DFT results

Calculations on a Sb atom (in C4H12N2Sb; bonded to 2 N, and to N of the surface) of the adsorbed product of the step N-H* + Sb(NMe2)3 → N-Sb(NMe2)2* + HNMe2 on NH2/NH-terminated β-Si3N4(0001) with 6.0 NH2 nm⁻² and 6.0 NH nm⁻² (coverage 0.67 × 10¹⁴ cm⁻²) with PBEsol ΔSCF on r2SCAN+rVV10 geometries (remark: not checked against measurements; the product may have lower forms; less sure, as electrons probably drifted into a level that the hole pulls down) yield a core-level Sb 3d5/2 binding-energy shift (relative to Sb bonded to 3 N in gaseous Sb(NMe2)3) of -1.16 eV.